DFT results

Crystal; Symmetry; Functional; Total magnetic moment per atom [μB/atom]
CeGeO4; I41/a; r2SCAN+U; 0.0
Li4CrMn2P3; P4/nmm; r2SCAN; 0.0